DFT results

Task: estimate the DFT-r2SCAN result for Pd$_{2}$Pt$_{2}$Te (space group Cmcm).
Answer: net magnetic moment 0.0 μB per atom

Q: What does DFT-r2SCAN give for Cs$_{3}$AlS$_{3}$ (space group C2/m)?
A: The net magnetic moment is 0.0 μB per atom.

Q: What does HSE06 defect energies in mass action give for hexagonal 4H-SiC with Al at a doping level of 10^20 cm⁻³ (growth conditions: 2100 °C, anion share 1)?
A: The log10 of the holes per cm³ is 18.92, the log10 of the solubility per cm³ is 20.20 and the supersaturation is -0.172 eV.

Q: What does VASP (PBEsol with hybrid band edges) give for 10^20.4 cm⁻³ Nb-doped WSe$_{2}$ from growth at 1000 °C and anion share 0.85 (remark: in holes, at the solubility limit)?
A: The log10 of the doping limit per cm³ is 20.62.

Task: estimate the DD-r2SCANH with spin-orbit coupling result for CaBiO2I (space group Cmcm).
Answer: calculated band gap 4.2 eV

Q: What does our DFT code (PBE, 216 sites) give for the NV⁻ colour centre in diamond with one Ge atom in the cap position?
A: The zero-field splitting D is 2069 MHz and the contact coupling a of ¹³C at C1 is 124 MHz.

Q: What does DFT-r2SCAN give for the (110) facet of ZrAu$_{2}$ (space group I4/mmm)?
A: The surface energy is 1.2 J/m².

Task: estimate the r2SCAN+rVV10 result for ThNH (space group Pnma).
Answer: density 9.19 g/cm³, energy above competing phases 18 meV/atom and cohesive energy 5.97 eV/atom

Task: estimate the DFT-r2SCAN result for the (0001) facet of Ca$_{3}$Cu$_{2}$Si$_{2}$ (space group P$\bar{3}$m1).
Answer: surface energy 0.3 J/m²

Q: What does DFT-r2SCAN give for KPbLaF$_{6}$ (space group Imm2)?
A: The net magnetic moment is 0.0 μB per atom.

Q: What does DFT-PBEsol give for LaPdSi (space group I4$_{1}$md)?
A: The formation energy is -0.9 eV per atom.

Q: What does DFT-HSE06 give for NdCdPO (space group R$\bar{3}$m) (remark: 4f levels left out)?
A: The calculated band gap is 1.9 eV.

Task: estimate the DFT code (PBEsol) result for Si: the Si(001) surface with 2 Ge, 1 Sb and 1 Si added, structure 9fc887.
Answer: energy from the start -1.57 eV

Q: What does DFT-r2SCAN give for Ho$_{2}$IrPt (space group P4/mmm)?
A: The formation energy is -1.2 eV per atom.

Task: estimate the r2SCAN+rVV10 result for Cs$_{2}$PdCl$_{2}$F$_{2}$ (space group Cmmm).
Answer: formation energy -2.1 eV per atom

Task: estimate the DFT-HSE06 result for anticotunnite caesium sulfide.
Answer: calculated band gap 3.3 eV

Task: estimate the DFT-r2SCAN result for CaAl12Si4O27 (space group P-3).
Answer: volume 9 Å³ per atom

Q: What does learned potential, on a structure that it relaxed and DFT didn't give for the (111) surface of NiRh3As2 (space group P-4m2)?
A: The adsorption energy of H by a learned potential, which relaxed the structure is -0.70 eV, the adsorption energy of CH3 by a learned potential, which relaxed the structure is 0.37 eV and the adsorption energy of H less that of CH3 by a learned potential, which relaxed the structure is -1.07 eV.

Task: estimate the DFT-r2SCAN result for PaCo$_{3}$ (space group Pm$\bar{3}$m).
Answer: net magnetic moment 0.4 μB per atom

Q: What does our DFT code (PBEsol) give for BN: monolayer hexagonal BN with 2 N removed, structure 139919?
A: The energy from the start is -3.37 eV.

Task: estimate the DFT-r2SCAN result for LuSF (space group I4/m).
Answer: density 6.28 g/cm³, energy above competing phases 116 meV/atom and cohesive energy 5.85 eV/atom
Experimentally, LuSF (hexagonal β, P63/mmc) has a density of 6.73 g/cm³ (X-ray density).

Task: estimate the DFT-HSE06 result for Nowotny–Juza LiMgAs.
Answer: calculated band gap 1.9 eV

Task: estimate the DFT-r2SCAN result for Pd$_{8}$Ag$_{2}$CAs (space group P4/mmm).
Answer: formation energy -0.1 eV per atom

Task: estimate the DFT-r2SCAN result for Pb$_{3}$ZnSi$_{5}$O$_{14}$ (space group P321).
Answer: volume 13 Å³ per atom

Q: What does r2SCAN+rVV10 give for CeP (cerium phosphide) (space group Fm$\bar{3}$m) (no spin)?
A: The density is 5.92 g/cm³, the cohesive energy is 5.60 eV/atom and the states at Fermi level is 2.29 per eV per atom.
Experiment gives CeP (Fm-3m) a density of 5.56 g/cm³ (X-ray).

Task: estimate the DFT-r2SCAN result for ScAlO$_{3}$ (scandium aluminate) (space group R$\bar{3}$).
Answer: electronic permittivity by r2SCAN 3.84

Task: estimate the PET-MAD result for the (101) facet of HoOsSi (space group Pnma).
Answer: transition-state energy for splitting N2 by a learned potential, which relaxed the structures -0.17 eV, adsorption energy of whole N2 by a learned potential, which relaxed the structures -1.44 eV and energy of N2's fragments side by side by a learned potential, which relaxed the structures -1.93 eV

Task: estimate the TASK result for LiMgF$_{3}$ (space group R3c).
Answer: calculated band gap 11.7 eV

Q: What does DFT-r2SCAN give for Mg$_{2}$Cu$_{3}$Ga (space group R$\bar{3}$m)?
A: The net magnetic moment is 0.0 μB per atom.

Task: estimate the DFT-r2SCAN result for LiErS$_{2}$ (space group R$\bar{3}$m).
Answer: density 4.97 g/cm³ and energy above competing phases -64 meV/atom

Q: What does DFT-r2SCAN give for Rb2Zr11NbTe8 (space group Cmmm)?
A: The net magnetic moment is 0.0 μB per atom.

Task: estimate the DFT-PBE result for the +2%-strained surface with H-Si-O-Si-OCH$_{3}$ dimer units.
Answer: strain and crowding energy -0.08 eV per dimer and ionisation energy 4.02 eV